Calculated properties

[DFT (r2SCAN)] LaCuSbO in P4/nmm: λ_dip (reflectance) = 670 nm, dip reflectance = 11 %